We ran r2SCAN+rVV10 on monoclinic SrHPO3·H2O [P21/c] and found that its constant-volume specific heat capacity at 298 K is 0.673 J g⁻¹ K⁻¹. When conduction-band electrons in rhombohedral CaNiF6 [R-3] is calculated with r2SCAN+U+SOC (remark: The electrons are so heavy that they may hop rather than move in bands, which the calculation assumes), the S at carrier concentration 1e+18 cm⁻³ and T = 300 K is -824 μV/K, the S at carrier concentration 1e+19 cm⁻³ and T = 300 K is -625 μV/K, the S at carrier concentration 1e+20 cm⁻³ and T = 300 K is -427 μV/K and the S at carrier concentration 1e+21 cm⁻³ and T = 300 K is -232 μV/K. We ran r2SCAN meta-GGA on monoclinic Na5InS4 [P21/m] and found that its ε_s is 9.1. When rhombohedral InRhF6 [R-3] (300 K) is calculated with r2SCAN meta-GGA, the force from third-order IFCs as % of that from second-order IFCs at classical thermal displacements is 18, the four-phonon share of heat-carrying phonon scattering in per cent is 10 and the percentage of lattice thermal conductivity from wave-like tunnelling is 4. We ran r2SCAN+SOC on conduction-band electrons in rhombohedral CuSiAsS [R3m] (remark: The undoped crystal's own electrons and holes change the coefficient by 10 μV/K or more up to 10¹⁹ per cm³ at 600 K and up to 10¹⁹ at 900 K, and the second set's often at heavier doping and lower temperature too. Those values hang on the gap, and on giving electrons and holes the same relaxation time. r2SCAN usually makes a gap too narrow. HSE06 gives these bands a gap of 0.99 eV) and found that its maximum PF/τ at 300 K is 16 ×10¹⁰ W/(m K² s), its maximum PF/τ at 600 K is 58 ×10¹⁰ W/(m K² s) and its maximum PF/τ at 900 K is 110 ×10¹⁰ W/(m K² s). We ran r2SCAN+U on trigonal BiFePtO6 [P-31c] and found that its one-dimensional r.m.s. amplitude of vibration of bismuth atoms at 298 K is 0.059 Å, its one-dimensional r.m.s. amplitude of vibration of iron atoms at 298 K is 0.067 Å, its one-dimensional r.m.s. amplitude of vibration of platinum atoms at 298 K is 0.052 Å and its one-dimensional r.m.s. amplitude of vibration of oxygen atoms at 298 K is 0.080 Å. When orthorhombic K2La(NO3)5·2H2O [Fdd2] is calculated with r2SCAN meta-GGA, the high-frequency edge of the phonon DOS is 3600 cm^-1, the highest LO phonon frequency at Γ is 3599 cm^-1, the phonon band centre is 679 cm^-1, the Debye temperature from the first moment of the phonon density of states is 1302 K, the largest frequency gap in the phonon band structure is 1867 cm^-1 and the zero-point vibrational energy is 126.2 meV per atom. We ran r2SCAN+rVV10 on triclinic CsSnSe2S [P-1] and found that its √⟨u_a²⟩ of Cs at 298 K is 0.152 Å, its √⟨u_b²⟩ of Cs at 298 K is 0.200 Å, its root-mean-square displacement of cesium along the c axis at 298 K is 0.180 Å, its √⟨u_a²⟩ of Sn at 298 K is 0.107 Å, its √⟨u_b²⟩ of Sn at 298 K is 0.120 Å and its root-mean-square displacement of tin along the c axis at 298 K is 0.160 Å.